Calculated properties

compound	symmetry	theory	formation enthalpy [eV/atom]	experimental value
SnCd₃Li₂P₄	No. 121	r2SCAN+rVV10	-0.3	-
KSc4ZrOsIr3Au2	P4mm	PBEsol	-0.7	-
PdLaAsO	No. 129	r2SCAN	-1.9	-
Ga₃ZnHgAs₃Se₂	No. 1	r2SCAN+rVV10	-0.5	-
P₄S₁₀	No. 2	r2SCAN+D4	-0.2	formation enthalpy = -309.2 kJ/mol (298 K)
AlLi₂B₂	No. 65	r2SCAN	-0.1	-
Hf₂Y₂N₃	No. 166	r2SCAN	-1.7	-
AlCaBO₄	No. 62	r2SCAN	-3.1	-